DFT results

r2SCAN run on Pr₂O₂Se in P3̄m1 finished: rms displacement at 298 K (Pr, c) = 0.067 Å, rms displacement at 298 K (Pr, perpendicular to c) = 0.068 Å, rms displacement at 298 K (O, c) = 0.078 Å, rms displacement at 298 K (O, perpendicular to c) = 0.081 Å, rms displacement at 298 K (Se, c) = 0.072 Å, rms displacement at 298 K (Se, perpendicular to c) = 0.081 Å